Ni₂BaSi₂ [#12] by HSE06 → calculated band gap 0.00 eV
Cu₂SrO₂ [#141] by HSE06 → calculated band gap 3.19 eV [observed: band gap = 3.3 eV (298 K)]